Calculated properties

formula, space group, case, theory, theoretical electronic band gap [eV], expt.
BaRh2Zn(11-20) surface, R-3m, film thickness 8.8 Å, HSEsol, 0.0, -
RbLiGeF6(11-20) surface, P312, film thickness 5.2 Å, HSE, 8.5, -
Mg2PtPd3, Cmmm, -, HSEsol, 0.0, -
AgSnInSe3, Cmcm, -, HISS, 1.5, -
MoPd2Ge3(010) surface, Pmc21, film thickness 9.3 Å, HSE12s, 0.0, -
GeS2, P42/nmc, -, rev-vdW-DF2, 1.0, GeS2 (phase not stated): band gap = 3.4 eV
MgCdZn4O6, C2/m, "(100) surface, 19.5 Å film", GGA-PBEsol, 0.8, -
Ba2CaSeO6, Fm-3m, -, HSE, 4.5, -